Computed values

## rhombohedral AgCu3Pt(11-20) surface (space group R3m, rhombohedral), 5.5 Å slab
r²SCAN results
remark: doubtful: it includes the strain energy of another functional's geometry
surface energy γ: 1.58 J/m^2